First-principles data

amorphous SiO2 surface with 4.1 OH groups per square nanometer, reaction O-H* + O-Zr(NEt2)3* → (O)2Zr(NEt2)2* + HNEt2 (later ligand exchange; following O-H* + Zr(NEt2)4 → O-Zr(NEt2)3* + HNEt2; the grafted Zr is bonded to one O of the surface), computational cell spanning 1.45 nm^2 by HSE06-D3(BJ)//r²SCAN+rVV10 (remark: may be largely strain; one patch of a glass that a learned potential made) -> theoretical electronic gap of the thin slab model with its surface states following the reaction and release of any volatile product 4.78 eV, vacuum-referenced highest occupied level of the reacted slab once any volatile product has desorbed -5.99 eV, slab LUMO energy relative to vacuum after the reaction step (any gaseous product removed) -1.21 eV